Calculated properties

## Ti2NbMoS8 (C2/m), +1% biaxial strain in the (100) plane
DFT (PBEsol) results
density of states within about 0.4 eV of the Fermi energy: 0.480 states/eV per atom
energy difference ΔE with respect to the unstrained lattice: 0.923 meV atom⁻¹
mean in-plane stress (negative in compression): 1.020 GPa

## ordered Hf<sub>0.125</sub>Ti<sub>0.875</sub>Si (Pm, #6), -3% biaxial strain in the (001) plane
DFT (PBE) results
density of states within about 0.4 eV of the Fermi energy: 0.401 states/eV per atom

## RuCoSn2 (P6/mmm)
DFT (LDA) results
density of states within about 0.4 eV of the Fermi energy: 1.044 states/eV per atom
DOS spin polarization near E<sub>F</sub>: -2.34 %
largest single-site spin moment (m<sub>max</sub>): 0.135 Bohr magnetons

## Ta<sub>3</sub>Nb<sub>4</sub>N<sub>7</sub> (tantalum niobium nitride) (I4/mmm, #139), I4/mmm order with 19% unlike pairs
WC results
density of states within about 0.4 eV of the Fermi energy: 0.457 states/eV per atom

## Fe-Pt-Pd compound Fe<sub>2</sub>PtPd (Pmmm, #47)
DFT (PBE) results
density of states within about 0.4 eV of the Fermi energy: 0.770 states/eV per atom
DOS spin polarization near E<sub>F</sub>: -52.45 %
largest single-site spin moment (m<sub>max</sub>): 2.964 Bohr magnetons

## rhombohedral Sb
r²SCAN+D3(BJ) results
remark: doubtful
density of states within about 0.4 eV of the Fermi energy: 0.157 states/eV per atom

## Hf<sub>3</sub>Ni<sub>2</sub>Si<sub>3</sub> (hafnium nickel silicide) (Cmcm, #63), +3.6% biaxial strain in the (100) plane
DFT (PBEsol) results
density of states within about 0.4 eV of the Fermi energy: 0.508 states/eV per atom
energy difference ΔE with respect to the unstrained lattice: 33.20 meV atom⁻¹
mean in-plane stress (negative in compression): 9.501 GPa

## YMo<sub>6</sub>S<sub>8</sub> (yttrium molybdenum sulfide) (R-3, #148)
DFT (LDA) results
remark: doubtful
density of states within about 0.4 eV of the Fermi energy: 0.275 states/eV per atom

## TaMo<sub>2</sub>N<sub>3</sub> (tantalum molybdenum nitride) (P6<sub>3</sub>/mmc, #194)
PBE+SOC results
density of states within about 0.4 eV of the Fermi energy: 0.428 states/eV per atom
relative energy E<sub>rel</sub> (reference: P-6m2 ordering): 0.453 meV atom⁻¹

## MgCuO2 (P3m1), P3m1 ordering, 38% unlike pairs
DFT (PBEsol) results
density of states within about 0.4 eV of the Fermi energy: 0.373 states/eV per atom
DOS spin polarization near E<sub>F</sub>: -25.64 %
largest single-site spin moment (m<sub>max</sub>): 0.598 Bohr magnetons
relative energy taking the P3m1 atomic ordering with 25% unlike-species pairs as zero: -63.38 meV atom⁻¹

## Re2SSe3 (P-3m1)
DFT (LDA) results
density of states within about 0.4 eV of the Fermi energy: 0.677 states/eV per atom

## Sb<sub>3</sub>B<sub>5</sub>N<sub>8</sub> (P3m1, #156), on the lattice of Al3B5N8
revTPSS results
density of states within about 0.4 eV of the Fermi energy: 0.136 states/eV per atom